Computed values

BaPd2CTe (No. 99)
functional: DFT-PBEsol
crystal density: 7.896 g/cc
average nearest-neighbor distance: 2.506 Å
lattice parameter a: 3.912 Å
unit-cell edge length c: 6.730 Å
mean distance between the tellurium site and the 5 closest atoms: 2.838 Å

Ti2NbW3Al10 (No. 99)
functional: DFT-PBE
density of states N(E) averaged over approximately EF ± 0.4 eV: 0.494 states/eV per atom

Pb2SnTiO6 (No. 160)
functional: DFT (LDA)
electron effective mass m*: 0.86 mₑ

spinel silicon nitride, +3.6% [001]/[110] shear strain
functional: MACE-MPA-0+D3(BJ) (machine-learned potential)
strain energy Es: 11.79 meV/atom
τ: 12.49 GPa

SnSiGe2 (No. 115)
functional: MACE-MPA-0 (machine-learned potential)
C44: 27.72 GPa
Poisson's ratio (Voigt–Reuss–Hill average): 0.320
estimated Vickers hardness (empirical correlation): 3.498 GPa
polycrystalline longitudinal sound velocity: 4.251 km s⁻¹
shear sound speed (polycrystalline): 2.185 km s⁻¹
Debye temperature ΘD from the average sound velocity: 249.2 K

PdPbBi (I4mm), +1% biaxial strain in the (001) plane
functional: optB88-vdW
calculated E_gap: 0.00 eV

BaSrTiRuO6 (No. 99)
functional: vdW-DF2
density of states N(E) averaged over approximately EF ± 0.2 eV: 0.393 states/eV per atom

trigonal Te (P3221)
functional: PBE+D3(BJ)
remark: doubtful
total energy with respect to the Pm-3m structure: -21.16 meV/atom